First-principles data

dimerized Si(100)-(2×1) with one terminal Si-F bond per dimer atom, etch step (*Si)2(*SiF)SiF + HF(g) → (*Si)2SiF2 + *SiHF (HF breaking the Si-Si dimer bond; doped with P; P in place of a subsurface Si, two bonds from the site), 1.18 nm² cell
functional: transition-state theory on HSE06-D3(BJ)//r²SCAN+rVV10
remark: r2SCAN+rVV10 missed its lab check on barriers; a state is metallic, and so sensitive to the k-mesh; for very heavy doping, and the dopant's effect is uncertain by about 0.1 eV; its electronic state is in doubt
common logarithm of the rate in s⁻¹ per empty site for crossing the barrier from the gas at 1 Torr and 25 °C: -18.7
common logarithm of the rate in s⁻¹ per empty site for crossing the barrier from the gas at 1 Torr and 250 °C: -9.3
common logarithm of the rate in s⁻¹ per empty site for crossing the barrier from the gas at 1 Torr and 600 °C: -4.1
log10 of the elementary-step rate constant in s⁻¹ from the adsorbed state at T = 25 °C: -14.1
log10 of the elementary-step rate constant in s⁻¹ from the adsorbed state at T = 250 °C: -2.7
log10 of the elementary-step rate constant in s⁻¹ from the adsorbed state at T = 600 °C: 3.3

α-cristobalite SiO₂(101) surface with 4.9 single silanol groups/nm², reaction O-H* + SiMeCl3 → O-SiMeCl2* + HCl (first ligand exchange), 1.63 nm² cell
functional: transition-state theory on HSE06-D3(BJ)//r²SCAN+rVV10 with a ωB97M-V cluster correction
remark: r2SCAN+rVV10 missed its lab check on barriers
log_10 r for barrier crossing from the gas phase (r in s⁻¹ per unoccupied site, p = 1 Torr, T = 100 °C): -4.4
log_10 r for barrier crossing from the gas phase (r in s⁻¹ per unoccupied site, p = 1 Torr, T = 200 °C): -3.4
log_10 r for barrier crossing from the gas phase (r in s⁻¹ per unoccupied site, p = 1 Torr, T = 300 °C): -2.7
log_10 r for barrier crossing from the gas phase (r in s⁻¹ per unoccupied site, p = 1 Torr, T = 400 °C): -2.3
log10 surface reaction rate constant (s⁻¹, from the adsorbed state, 100 °C): 0.0
log10 surface reaction rate constant (s⁻¹, from the adsorbed state, 200 °C): 2.4